Simulation summary

formula & case & theory & remark & initial-state O 1s binding energy relative to the average for oxygen in the defect-free film [eV] & change in the atom's initial-state O 1s binding energy on introducing the defect [eV] \\
\hline
amorphous InGaZnO4 of low density (4.75 g/cm³) & O atom (bonded to 2 In and 1 Zn; 3.81 Å from the defect) at an O vacancy holding one H (charge -1; as H on metal; the missing O was bonded to 2 In and 1 Zn; nearest metals Zn at 1.8 Å, In at 2.3 Å, In at 2.3 Å, Ga at 3.2 Å and Ga at 3.7 Å) & r²SCAN & not checked against measurements; a learned potential made the glass; metals trap two of the electrons, and in HSE06 such forms are almost never as stable as charge +1; without the cell's charged background, about 0.2 eV higher per unit of positive charge; with the core hole its sign may differ & -0.93 & -0.23 \\